Relaxed structures from a DFT study of perovskite NaTaO3; (001) film at +2% biaxial strain

They can include metastable forms, forms that only their symmetry keeps from distorting, and reference structures, such as a clean host or a free molecule. Many lattices were held, and may come from another functional. Learned potentials proposed many of the starting structures, and made any amorphous part.

A crystal, started in the perovskite structure (NaTaO3), loosely relaxed in PBEsol while clamped as a (001) film:
{"group": "Ima2", "cell": {"a": 7.73, "b": 5.612, "c": 5.612}, "sites": [["Na", "4b", 0.25, 0.0056, 0.2632], ["O", "4b", 0.25, 0.5675, 0.2345], ["O", "8c", 0.0343, 0.2494, 0.992], ["Ta", "4a", 0, 0, 0.7571]]}

A crystal, started in the perovskite structure (NaTaO3), loosely relaxed in PBEsol while clamped as a (001) film:
{"group": "Pmc2_1", "cell": {"a": 7.732, "b": 5.612, "c": 5.612}, "sites": [["Na", "2a", 0, 0.2563, 0.5125], ["Na", "2b", 0.5, 0.2456, 0.5052], ["O", "2a", 0, 0.183, 0.9783], ["O", "2b", 0.5, 0.317, 0.9825], ["O", "4c", 0.2159, 0.4934, 0.2436], ["O", "4c", 0.2839, 0.0054, 0.7318], ["Ta", "4c", 0.25, 0.2495, 0.003]]}

A crystal, started in the perovskite structure (NaTaO3), relaxed in PBEsol while clamped as a (001) film:
{"group": "Cm", "cell": {"a": 7.937, "b": 7.728, "c": 7.937, "beta": 90.0}, "sites": [["Na", "2a", 0.0024, 0, 0.4937], ["Na", "2a", 0.0026, 0.5, 0.9941], ["Na", "2a", 0.0192, 0, 0.9945], ["Na", "2a", 0.4973, 0, 0.4948], ["O", "2a", 0.2308, 0, 0.7176], ["O", "2a", 0.2328, 0, 0.2837], ["O", "2a", 0.3037, 0.5, 0.7827], ["O", "2a", 0.3064, 0.5, 0.2188], ["O", "4b", 0.0151, 0.287, 0.7496], ["O", "4b", 0.0161, 0.2872, 0.2491], ["O", "4b", 0.261, 0.2171, 0.9993], ["O", "4b", 0.2707, 0.2822, 0.4993], ["Ta", "4b", 0.2567, 0.2526, 0.7443], ["Ta", "4b", 0.2572, 0.2513, 0.2445]]}

A crystal, started in the perovskite structure (NaTaO3), relaxed in r2SCAN+rVV10 while clamped as a (001) film:
{"group": "Amm2", "cell": {"a": 7.889, "b": 7.68, "c": 7.889}, "sites": [["Na", "2a", 0, 0, 0.0072], ["Na", "2a", 0, 0, 0.4903], ["Na", "2b", 0.5, 0, 0.4837], ["Na", "2b", 0.5, 0, 0.9864], ["O", "4c", 0.2128, 0, 0.7937], ["O", "4c", 0.2885, 0, 0.2101], ["O", "4d", 0, 0.2115, 0.244], ["O", "4e", 0.5, 0.2123, 0.7563], ["O", "8f", 0.2497, 0.2073, 0.4997], ["Ta", "8f", 0.25, 0.2483, 0.7428]]}

A crystal, started in the perovskite structure (NaTaO3), relaxed in r2SCAN+rVV10 while clamped as a (001) film:
{"group": "Pm", "cell": {"a": 5.495, "b": 7.889, "c": 5.517, "beta": 91.52}, "sites": [["Na", "1a", 0.0173, 0, 0.9875], ["Na", "1a", 0.5037, 0, 0.5054], ["Na", "1b", 0.0073, 0.5, 0.0193], ["Na", "1b", 0.5033, 0.5, 0.524], ["O", "1a", 0.0588, 0, 0.5353], ["O", "1a", 0.463, 0, 0.9806], ["O", "1b", 0.5667, 0.5, 0.016], ["O", "1b", 0.9703, 0.5, 0.4648], ["O", "2c", 0.2252, 0.2879, 0.7892], ["O", "2c", 0.3072, 0.2609, 0.2921], ["O", "2c", 0.7224, 0.2387, 0.7079], ["O", "2c", 0.8088, 0.2134, 0.2064], ["Ta", "2c", 0.006, 0.2499, 0.5058], ["Ta", "2c", 0.5097, 0.2503, 0.0093]]}

A crystal, started in the perovskite structure (4 Na, 12 O and 4 Ta atoms), relaxed in r2SCAN+rVV10 while clamped as a (001) film:
20
Lattice="3.9211 -0.0002 3.8427 -3.9682 -0.0002 3.8427 0 -7.8893 0" pbc="T T T"
Na -0.051 -3.937 0.131
Ta -1.985 -5.91 1.968
Ta 1.96 -5.903 1.992
Ta -1.988 -1.961 1.965
Ta 1.96 -1.966 1.997
O 2.204 -3.921 2.221
O -1.853 -7.866 2.28
O 0.049 -5.762 2.295
O 0.046 -2.08 2.298
Na -3.855 -7.877 3.837
Na -0.02 -7.879 3.868
O 2.356 -6.172 3.9
O -2.238 -5.597 3.896
O -2.246 -2.239 3.897
O 2.346 -1.663 3.902
Na -0.118 -3.935 3.968
O 0.026 -6.026 5.5
O 1.917 -3.922 5.511
O 0.022 -1.817 5.503
O -2.118 -7.866 5.563

A crystal, started in the perovskite structure (NaTaO3), relaxed in LDA while clamped as a (001) film:
{"group": "Amm2", "cell": {"a": 7.847, "b": 7.636, "c": 7.847}, "sites": [["Na", "2a", 0, 0, 0.0078], ["Na", "2a", 0, 0, 0.4899], ["Na", "2b", 0.5, 0, 0.4868], ["Na", "2b", 0.5, 0, 0.9863], ["O", "4c", 0.2109, 0, 0.7938], ["O", "4c", 0.2901, 0, 0.2088], ["O", "4d", 0, 0.2098, 0.2431], ["O", "4e", 0.5, 0.2105, 0.7562], ["O", "8f", 0.2497, 0.2066, 0.499], ["Ta", "8f", 0.25, 0.2485, 0.7437]]}
